1. m-HfO2, C interstitial, charge +1, spin 1/2, about C1 symmetry, nucleus: O with 1 C at 1.41 Å and 3 Hf at 2.16 to 2.32 Å, 1.41 Å from the atom with the most spin: DD-PBE0 on HSE06 geometries isotropic ¹⁷O hyperfine constant A_iso -12.9 MHz, A_dip(¹⁷O) (A∥ = A_iso + 2A_dip) -15.0 MHz, oxygen-17 quadrupole coupling constant (QCC) -6.70 MHz, net spin within the atom's Voronoi cell 0.089 electrons
2. α-Al2O3 [R-3c], C on the Al site, charge +3, spin 1, about C1 symmetry, nucleus: O with 3 Al at 1.88 to 2.00 Å, with the most spin, mean of 2 alike: HSE06 hybrid DFT isotropic ¹⁷O hyperfine constant A_iso -25.8 MHz, A_dip(¹⁷O) (A∥ = A_iso + 2A_dip) -58.2 MHz, oxygen-17 quadrupole coupling constant (QCC) -11.9 MHz, electric field gradient asymmetry parameter 0.22, net spin within the atom's Voronoi cell 0.749 electrons, net s-electron spin within the atom's projector augmented-wave sphere 0.012 electrons